Compound & Symmetry & System & Functional & Remark & Result \\
\hline
CrMnAl2 & P4mm & (110) surface, 4.1 Å film & r²SCAN+rVV10 & doubtful & work function 4.4 eV \\
tantalum manganese sulfide (TaMn2S6) & C2/m, no. 12 & neutral vacant manganese site, 27-atom supercell, referenced to the pure elements & rVV10 & - & defect formation energy 3.2 eV \\
MnAu2Ag6 intermetallic & C2/m, no. 12 & - & HLE17 & - & density of states within about 0.2 eV of the Fermi level 0.333 states/eV per atom; largest spin moment on one atom 4.340 μB \\
scandium titanium boride (Sc2TiB6) & P6/mmm, no. 191 & (10-10) surface, 18.5 Å thick film & DFT-r2SCAN & - & surface energy 3.1 J/m2 \\
potassium silver gold carbide (K4AgAu3C8) & Fmmm, no. 69 & - & DFT-PBEsol & - & mean electron mass 0.29 m_e \\
LaAu9Zn3 intermetallic & P-1, no. 2 & neutral zinc-on-gold antisite (12-fold site), 26-atom simulation cell & SG4 & - & density of states within about 0.4 eV of the Fermi level 0.353 states/eV per atom \\
TaNb2Ru5 & Pbam & (100) surface, 13.5 Å film & DFT-r2SCAN & - & surface energy 3.0 J/m2 \\
Sr2Pt2Al3 intermetallic & C2/m, no. 12 & (100) surface, 14.6 Å thick film & DFT-HSE06 & - & calculated band gap 0.0 eV \\
Ir2Pd2CoNi3Si4 & Fmm2, no. 42 & - & PBEsol+SOC & - & density of states within about 0.4 eV of the Fermi level 0.545 states/eV per atom \\
(010) ordered PbS0.75Se0.25 surface & P2_1/m, no. 11 & 10.5 Å thick film & DFT-HSE06 & - & calculated smallest direct gap 1.501 eV \\
nickel gold antimonide (NiAu2Sb6) & P-31m, no. 162 & - & PET-OMat-S (machine-learned potential) & without LO-TO splitting & top optical phonon 192 cm-1 \\
(0001) heazlewoodite-type trinickel diselenide surface & - & 14.2 Å thick film & v2-sregTM & - & density of states within about 0.2 eV of the Fermi level 0.713 states/eV per atom \\
potassium rubidium titanium chloride (KRb2TiCl6) & R-3, no. 148 & - & HISS & - & largest spin moment on one atom 0.892 μB \\
BaCaSr2Cd4 & Pm & - & SOGGA11 & - & density of states within about 0.4 eV of the Fermi level 0.848 states/eV per atom \\
strontium iron cobalt silicide (SrFeCoSi2) & I-4m2, no. 119 & (100) surface, 9.9 Å thick film & PET-OMat-S (machine-learned potential) & - & surface energy 1.5 J/m2 \\
MgZr2Pt & P4mm & neutral Zr vacancy (13-fold site), 32-atom cell & AM05 & - & density of states within about 0.4 eV of the Fermi level 0.668 states/eV per atom \\
TiTa6Nb2 intermetallic & P-3m1, no. 164 & (11-20) surface, 4.6 Å thick film & HSEsol & - & work function 4.7 eV \\
WSi2C3 & I-4m2 & - & DFT-HSE06 & doubtful: it includes the strain energy of another functional's geometry & energy of formation 0.3 eV/atom \\
Li4Ag3 intermetallic & I4/mmm, no. 139 & - & AM05 & - & density of states within about 0.4 eV of the Fermi level 0.315 states/eV per atom \\
Cu2GaAsSe4 & I-42m, no. 121 & - & DFT-PBEsol & - & lowest optical phonon at the zone centre (negative if imaginary) 42.99 cm⁻¹ \\
Mg2Hf2Ti & I4/mmm & Cu substituting for Mg, 1 in 10 & DFT-PBEsol & - & substitution energy 0.2 eV \\
Pd2Co8Ni & C2/m & - & HSE03 & - & density of states within about 0.4 eV of the Fermi level 0.397 states/eV per atom; spin polarisation near the Fermi level -45.33 %; largest spin moment on one atom 2.213 μB \\
VPd & P4/nmm & (001) surface, 5.9 Å film & DFT-r2SCAN & - & mean distance to the nearest neighbour 2.590 Å; distance between the film's outermost nuclei 4.340 Å; shortest distance between two atoms 2.590 Å \\
(10-11) Y4SeS2 surface & R-3m, no. 166 & 13.3 Å thick film & DFT-HSE06 & - & work function 3.4 eV \\
Ba2Bi3SbO8 & Cm, no. 8 & - & rev-vdW-DF2 & - & energy of formation -1.9 eV/atom \\
iridium (Ir) & I4/mmm, no. 139 & arsenic substitutional, 1 of 36 replaced & DFT-r2SCAN & - & substitution energy 1.5 eV \\
PtNi6AgAl8 intermetallic & Cmmm, no. 65 & neutral vacant nickel site (site 1 of 3), 32-atom simulation cell & DFT-r2SCAN & - & mean outward shift of the defect site's first shell of neighbours -0.067 Å; largest shift of a host atom 0.188 Å \\
cesium rhodium oxide (Cs4RhO4) & C2/m, no. 12 & (010) surface, 9.9 Å thick film & DFT-PBEsol & - & largest spin moment on one atom 1.332 μB \\
LaCo2Ga5 intermetallic & Immm, no. 71 & (100) surface, 9.9 Å thick film & BEEF-vdW & doubtful: it includes the strain energy of another functional's geometry & surface energy 1.2 J/m2 \\
HfPdNi intermetallic & I4mm, no. 107 & (110) surface, 9.3 Å thick film & mBEEF & - & work function 4.2 eV \\
ordered Mg0.25Hg0.25Zn0.5S & Cm, no. 8 & - & DFT-r2SCAN & - & energy of formation -0.9 eV/atom \\
lanthanum rhodium palladium silicide (LaRhPdSi2) & I-4m2, no. 119 & neutral silicon self-interstitial, 25-atom simulation cell & DFT-HSE06 & - & density of states within about 0.4 eV of the Fermi level 0.383 states/eV per atom \\